{"formula": "cubic magnesium telluride", "sg": "Fm-3m", "xc": "PBE0@PBE", "theoretical bandgap [eV]": 1.72, "experiment": "MgTe (phase not stated): band gap 3.49 eV"}